reaction step from AlH₃Cl* and MoO₂Cl* to MoHO₂Cl* and AlH₂Cl* on the Mo(110) facet; rev-vdW-DF2 (remark: this method missed its lab check; a bond is so stretched that an adsorbate may be little more than its pieces; the barrier may be far too high, as the path may not begin at the reactant's lowest pose; the path may not begin at the reactant's pose; only an estimate, as no saddle converged); activation barrier from the separately adsorbed reactants: 1.09 eV
the reaction CH2C(O)O* + O* → CHC(O)O* + OH* on Ru(10-11); optB88-vdW//rev-vdW-DF2 (remark: the same calculation in rev-vdW-DF2 missed its lab check); activation barrier from the separately adsorbed reactants: 1.64 eV
Langmuir–Hinshelwood step Ta(CH₃CH(CH₂)CH₃)(CH₃)₃Cl(ad) + H(ad) → Ta(CH₃)₃Cl(ad) + CH₃CH(CH₃)CH₃(ad) on Al₃Ta(110) with Al termination; optB88-vdW//rev-vdW-DF2 (remark: the same calculation in rev-vdW-DF2 missed its lab check; a lower minimum lies just before the saddle); activation barrier from the separately adsorbed reactants: 0.63 eV
elementary step BF(ads) + H(ads) → HF(ads) + B(ads) on Ir(211); r2SCAN+rVV10//rev-vdW-DF2 (remark: the same calculation in rev-vdW-DF2 missed its lab check); activation barrier from the separately adsorbed reactants: 2.10 eV
the reaction Ni(acac)* + H* → Ni* + Hacac* on Ni/Si-terminated NiSi(111), Hacac: acetylacetone (enol), acac: acetylacetonate; RPBE//rev-vdW-DF2 (remark: the barrier may be far too high, as the path may not begin at the reactant's lowest pose); activation barrier from the separately adsorbed reactants: 1.37 eV
C₂H₅* + O* → C₂H₄* + OH* on Rh(211); r2SCAN+rVV10//rev-vdW-DF2 (remark: the same calculation in rev-vdW-DF2 missed its lab check; the slab's lower magnetic state isn't used); activation barrier from the separately adsorbed reactants: 1.13 eV
WOCl₄* + Si* → WOCl₃* + SiCl* on W(110); r2SCAN+rVV10//rev-vdW-DF2 (remark: the same calculation in rev-vdW-DF2 missed its lab check; the barrier may be far too high, as the path may not begin at the reactant's lowest pose); activation barrier from the separately adsorbed reactants: 0.84 eV
SiH₄_ads + Cl_ads → SiH₃_ads + HCl_ads on the Si termination of hexagonal MoSi₂(10-11); r2SCAN+rVV10//rev-vdW-DF2 (remark: the same calculation in rev-vdW-DF2 missed its lab check); activation barrier from the separately adsorbed reactants: 1.82 eV
the reaction Co(acac)2* + H* → Co(acac)* + Hacac* on Co(0001), Hacac: acetylacetone (enol), acac: acetylacetonate; r2SCAN+rVV10//rev-vdW-DF2 (remark: the same calculation in rev-vdW-DF2 missed its lab check; its magnetic state may differ from rev-vdW-DF2's; only an estimate, as no saddle converged); activation barrier from the separately adsorbed reactants: 1.54 eV
the reaction Ta(CH3)3Cl2* + SiCl3* → Ta(CH3)3Cl* + SiCl4* on Si-terminated TaSi2(10-12); optB88-vdW//rev-vdW-DF2 (remark: the same calculation in rev-vdW-DF2 missed its lab check); activation barrier from the separately adsorbed reactants: 1.65 eV
bimolecular surface step from Al(CH₃CH(CH₂)CH₃)3* + TiCl₄* to Al(CH₃CH(CH₂)CH₃)3Cl* + TiCl₃* on Al₃Ti(110) terminated by Al atoms; RPBE//rev-vdW-DF2 (remark: the saddle is only one stage's, and another may be higher; DFT didn't follow the whole path); activation barrier from the separately adsorbed reactants: 1.11 eV
the reaction CH3C(O)NC* + O* → CH2C(O)NC* + OH* on Ni(111); rev-vdW-DF2 (remark: this method missed its lab check); activation barrier from the separately adsorbed reactants: 1.25 eV
reaction Ni(EtCp)2* + H* → Ni(EtCp)* + EtCpH* on Ni-terminated δ-Ni2Si(100) (axes b < a < c), EtCpH: 1-ethylcyclopentadiene; optB88-vdW//rev-vdW-DF2 (remark: the same calculation in rev-vdW-DF2 missed its lab check; the path may rise further; only an estimate, as no saddle converged); activation barrier from the separately adsorbed reactants: 1.03 eV
the reaction Al(CH3)2ClF* + IrF5* → Ir(CH3)F5* + Al(CH3)ClF* on Al/Ir-terminated IrAl(110); RPBE//rev-vdW-DF2 (remark: only an estimate, as no saddle converged); activation barrier from the separately adsorbed reactants: 1.92 eV
CH₂C* + O* → CHC* + OH* on Cu(111); r2SCAN+rVV10//rev-vdW-DF2 (remark: the same calculation in rev-vdW-DF2 missed its lab check); activation barrier from the separately adsorbed reactants: 0.81 eV
reaction MoH(NH2)Cp2* + H* → Mo(NH2)Cp2* + H2* on Mo/N-terminated β-Mo2N(001); rev-vdW-DF2 (remark: this method missed its lab check; further bonds break past the saddle); activation barrier from the separately adsorbed reactants: 1.28 eV